Computed values

- triclinic ZnIn3AsTe4 (P1, #1): r2SCAN + SOC r2SCAN gap with the coupling 0.92 eV
- monoclinic BiCuGe2O6 (C2/c, #15): r2SCAN + SOC r2SCAN gap with the coupling 1.22 eV
- tetragonal Li2BeGeS4 (I-4, #82): r2SCAN + SOC r2SCAN gap with the coupling 3.16 eV
- monoclinic C8H8Br2O2 (P2_1/c, #14): r2SCAN + SOC r2SCAN gap with the coupling 3.31 eV
- Ba9Y2Si6O24 (R-3): r2SCAN + SOC r2SCAN gap with the coupling 5.32 eV
- triclinic C14H28N2O8 (P-1, #2): r2SCAN + SOC r2SCAN gap with the coupling 5.20 eV
- LiBa2AgH6 (Fm-3m): r2SCAN + SOC r2SCAN gap with the coupling 1.58 eV
- rhombohedral ScIn2AlO6 (R3, #146): r2SCAN + SOC r2SCAN gap with the coupling 3.27 eV